First-principles data

According to rev-vdW-DF2, the reaction HCHO* → CH2* + O* on Ru(0001) precovered with 1.9 chd per nm² (1.59 nm² cell, chd: 1,3-cyclohexadiene) (remark: this method missed its lab check on clean surfaces' barriers; any barrier to entering the layer is left out) has a saddle-point energy with respect to the gaseous reactant of -0.56 eV.
According to rev-vdW-DF2, the reaction Co(iPr-amd)2(g) + 2 SiH2Cl2(g) → CoSi2(s) + 2 CH3CH(CH3)NCCH2(g) + 2 CH3CN(g) + C2H4(g) + 3 H2(g) + 4 HCl(g) (iPr-amd: N,N'-diisopropylacetamidinate) (remark: this method missed its lab check, putting depositions too far uphill) has a ΔE_elec of reaction of 7.61 eV, a thermodynamic driving force as ΔG of reaction at 200 °C, each gas at 1 bar of 0.09 eV, a thermodynamic driving force as ΔG of reaction at 300 °C, each gas at 1 bar of -1.24 eV and a thermodynamic driving force as ΔG of reaction at 400 °C, each gas at 1 bar of -2.58 eV.
According to RPBE on rescaled PBEsol geometries, the (701) surface of Pt (space group Fm-3m) (unreconstructed, vicinal to (100)) (remark: not checked against measurements) has an E_vac − E_F of 5.4 eV. In experiments on Pt (fcc, Fm-3m), the work function is 5.65 eV (298 K).
According to r2SCAN, a Ge substitutional on Si paired with a F substitutional on C in 4H-SiC (space group P63mc, No. 186) (4H polytype, charge -1, C1 symmetry, atom: the defect's F, with 1 Si as neighbours) has an Einstein frequency along the stiffest axis (all other atoms fixed) of 591 cm⁻¹, an Einstein-oscillator wavenumber ν̃_E for one atom vibrating along its second-stiffest axis in an otherwise rigid lattice of 322 cm⁻¹ and a lowest principal Einstein frequency of the atom with the rest of the lattice held fixed of 189 cm⁻¹.